[HSE06] Ga3BN2P2 in #156: B0 = 142 GPa